Simulation summary

monoclinic Sr$_{4}$BaN$_{2}$O$_{2}$ (C2/m) | PBEsol | E$_{f}$ -1.38 eV atom⁻¹
tetragonal GeTiN$_{2}$O (I4mm) | SevenNet-0 (machine-learned potential) | E$_{f}$ -1.18 eV atom⁻¹
trigonal Sn$_{3}$GeTe$_{4}$ (P3m1) | r2SCAN+rVV10 | E$_{f}$ -0.14 eV atom⁻¹
monoclinic GePbSi$_{2}$C$_{3}$Sn (Cm) | r2SCAN+SOC | E$_{f}$ 0.60 eV atom⁻¹
wurtzite-derived Mg$_{2}$PN$_{3}$ | LDA | E$_{f}$ -1.28 eV atom⁻¹
rhombohedral SnPb$_{2}$Mg$_{2}$S$_{5}$ (R3m) | MS0 (remark: doubtful: it includes the strain energy of another functional's geometry) | E$_{f}$ -0.83 eV atom⁻¹
tetragonal VLiNaKTe$_{4}$ (I$\bar{4}$) | SCAN+rVV10 | E$_{f}$ -0.68 eV atom⁻¹
orthorhombic Nb$_{2}$TaN$_{3}$ (Imm2) | rev-vdW-DF2 (remark: doubtful: it includes the strain energy of another functional's geometry) | E$_{f}$ -1.33 eV atom⁻¹
rhombohedral In$_{7}$P$_{6}$Sb (R3m) | r2SCAN+SOC (remark: doubtful: it includes the strain energy of another functional's geometry) | E$_{f}$ -0.33 eV atom⁻¹
orthorhombic calcium zirconium trioxide (Cmcm) | LDA | E$_{f}$ -3.69 eV atom⁻¹ [expt.: CaZrO3 (perovskite, Pnma): formation enthalpy -1766.9 kJ/mol (298.15 K)]
ZnAl2Se4 (P-42m) | PBEsol | E$_{f}$ -0.79 eV atom⁻¹
rhombohedral Ca$_{4}$As$_{2}$BrI (R$\bar{3}$m) | LDA | E$_{f}$ -1.78 eV atom⁻¹
Mo3Co2Ni (P-6m2) | vdW-DF-cx (remark: doubtful: it includes the strain energy of another functional's geometry) | E$_{f}$ 0.16 eV atom⁻¹
tetragonal Co$_{4}$CuFeSc$_{2}$C$_{2}$ (I4/mmm) | PBEsol | E$_{f}$ -0.25 eV atom⁻¹
orthorhombic AuCuAg$_{2}$Cs$_{4}$Te$_{4}$ (Imm2) | MS-B86bl | E$_{f}$ -0.64 eV atom⁻¹
rhombohedral Ga$_{3}$VZr$_{2}$ (R$\bar{3}$m) | HSE06 | E$_{f}$ -0.59 eV atom⁻¹
cubic Sn$_{7}$Si (P$\bar{4}$3m) | PET-OMat-S (machine-learned potential) | E$_{f}$ 0.07 eV atom⁻¹
orthorhombic Pb$_{3}$S$_{4}$ (Pbam) | LAK (remark: doubtful: it includes the strain energy of another functional's geometry) | E$_{f}$ -0.47 eV atom⁻¹
trigonal MgCa$_{5}$Te$_{6}$ (P31m) | PBEsol | E$_{f}$ -1.36 eV atom⁻¹
MoCu2 (C2/c) | r2SCAN+rVV10 | E$_{f}$ 0.31 eV atom⁻¹
rhombohedral AlCsC$_{2}$O$_{6}$ (R$\bar{3}$) | PBEsol | E$_{f}$ -2.02 eV atom⁻¹
monoclinic BiTl$_{2}$YSeS$_{3}$ (Pm) | PET-OMAD-S (machine-learned potential) | E$_{f}$ -0.95 eV atom⁻¹
hexagonal SnAlY (P$\bar{6}$m2) | SCAN | E$_{f}$ -0.52 eV atom⁻¹
K2NbF4 (I4/mmm) | LDA | E$_{f}$ -2.45 eV atom⁻¹